First-principles data

Task: estimate the r²SCAN result for intermetallic Pd5In4 in P4/m, tetragonal.
Answer: calculated band gap 0.00 eV

Q: What does r²SCAN give for actinium platinum silicide (Ac2Pt3Si5) in Ibam, orthorhombic?
A: The V/N is 19.0 Å³/atom.

Task: estimate the r²SCAN result for Cu5Fe3Se6Cl2 in I-43m, cubic.
Answer: heat of formation -0.42 eV atom⁻¹

Q: What does r²SCAN give for zirconium titanium niobium arsenide (ZrTiNbAs) in I-4, tetragonal?
A: The heat of formation is -0.69 eV atom⁻¹.

Q: What does r2SCAN+U give for thallium manganese fluoride (Tl2MnF6) in P42/mmc, tetragonal?
A: The heat of formation is -2.32 eV atom⁻¹.

Q: What does r²SCAN give for double perovskite Ca2LuNbO6?
A: The V/N is 12.8 Å³/atom.

Task: estimate the PBEsol, Reuss's bound at 300 K result for NaHg2O2I in P6222, hexagonal.
Answer: bulk modulus in the Reuss approximation at 300 K calculated with the PBEsol functional 29 GPa

Q: What does r²SCAN give for cobalt sulfide (Co5S8) in F-43m, cubic?
A: The V/N is 15.8 Å³/atom.